| Crystal | System | Theory | Remark | Germanium-73 quadrupole coupling constant (QCC) [MHz] | ∫(ρ↑ − ρ↓) dV over the atom's Voronoi cell [electrons] |
|---|---|---|---|---|---|
| rutile germania | defect pair of an O vacancy defect and Ge-site Ga, charge 0, spin 1/2, about Cs symmetry, nucleus: Ge with 6 O at 1.88 to 1.90 Å, 3.41 Å from the atom with the most spin | DD-PBE0 on HSE06 geometries | this charge is never the stable one | 13.2 | 0.017 |